Calculated properties

Formula	Symmetry	System	Functional	Remark	Density of states within about 0.4 eV of the Fermi energy [states/eV per atom]
Ir5Mo2Pt	Amm2, No. 38	-	r2SCAN	-	0.709
La2NTe	Cccm, No. 66	substitutional bromine on the tellurium site, 1 out of 8	r2SCAN	-	0.517
Pd2Te3	C2/m, No. 12	-	r2SCAN	-	0.397
Y2Pt3AuGa4	P-4m2	neutral Pt vacancy (4-fold site), 30-atom cell	MS-PBEl	-	0.506
In5Ti2	P4/mbm, No. 127	substitutional silver on the indium site (site 1 of 2), 1 out of 20	HSE06	-	0.537
CuPd2Pt6	P-6m2, No. 187	substitutional gallium on the platinum site (next to 3 Cu and 9 Pt), Ga doping level: 4.17%	r2SCAN	doubtful	1.169
Ge2PbSr2	Cmmm, No. 65	-	vdW-DF2	-	0.391
BiSbSc2	R-3m, No. 166	neutral missing scandium atom, 28-atom simulation cell	BEEF-vdW	-	0.339